Calculated properties

crystal & space group & system & method & remark & ionization potential [eV] \\
\hline
Ga$_{6}$Te$_{4}$SeS & - & neutral missing tellurium atom (VTe) (site 4 of 4) in a sheet, supercell of 60 atoms & GGA-PBEsol & doubtful & 5.4 \\
ordered Mg$_{0.5}$Hg$_{0.5}$Te (11-20) surface & P3m1 & d$_{slab}$ = 4.6 Å & GGA-PBEsol & - & 5.6 \\
ZnTeMoO$_{6}$ & P2$_{1}$2$_{1}$2 & 2D sheet, thickness 1 layer & DFT-LDA & - & 8.1 \\
CsIF$_{6}$ (11-20) surface & R-3 & d$_{slab}$ = 16.2 Å & GGA-PBEsol & - & 7.6 \\
ordered In$_{0.4}$Al$_{0.6}$As (010) surface & Cm & d$_{slab}$ = 4.1 Å & HISS & - & 6.1 \\
Cs$_{3}$H$_{2}$F (001) surface & Immm & d$_{slab}$ = 6.5 Å & HISS+SOC & - & 3.7 \\
Cs2Li3At5 & C2/m & (010) surface, 4.8 Å film & HSE & - & 6.5 \\
ordered In$_{0.6}$Ga$_{0.4}$P (100) surface & C2 & d$_{slab}$ = 9.0 Å & DFT-LDA & - & 4.7 \\
SnPtO4 & Cmmm & (010) surface, 9.9 Å film & HISS+SOC & - & 7.6 \\
GeSeTe & P2$_{1}$/m & 2D sheet, thickness 1 layer & HSE & - & 4.7 \\
Li2S & P63/mmc & (11-20) surface, 5.8 Å film & r²SCAN & - & 5.2 \\
LaAl$_{3}$O$_{6}$ (001) surface & C2/c & d$_{slab}$ = 10.9 Å & PBEsol+D3(BJ) & - & 5.9 \\
LiCdInSe3 & Cm & (010) surface, 4.2 Å film & r²SCAN & - & 6.3 \\
KNaPdSe$_{2}$ (110) surface & Cmc2$_{1}$ & d$_{slab}$ = 3.6 Å & WC & - & 3.3 \\
Ca2ZnO3 & Immm & (100) surface, 9.7 Å film & HSE & - & 4.7 \\
CsInBr$_{2}$ (001) surface & C2/c & d$_{slab}$ = 10.0 Å & sX-LDA & - & 4.8 \\
BaMgS$_{2}$ (001) surface & Pnma & d$_{slab}$ = 20.7 Å & rev-vdW-DF2 & - & 5.9 \\
Mg$_{2}$CdS$_{2}$Se (100) surface & Cmc2$_{1}$ & d$_{slab}$ = 6.2 Å & r²SCAN & - & 6.3 \\
In3PAs2 & I-4m2 & (100) surface, 8.5 Å film & r2SCAN+rVV10 & - & 5.2 \\
wolframite-type ZnMoO$_{4}$ (001) surface & - & d$_{slab}$ = 7.3 Å & HSEsol & - & 8.6 \\
TiSiO$_{4}$ (001) surface & P-42$_{1}$m & d$_{slab}$ = 5.7 Å & revTPSS & - & 7.6 \\
BeTlCl$_{3}$ (110) surface & C2/m & d$_{slab}$ = 6.8 Å & vdW-DF2 & - & 7.3 \\
Rb$_{2}$Se$_{5}$ (010) surface & C2/m & d$_{slab}$ = 12.7 Å & HSE & - & 4.7 \\
MgPdF6 & R-3 & (10-10) surface, 4.3 Å film & DFT-LDA & - & 8.5 \\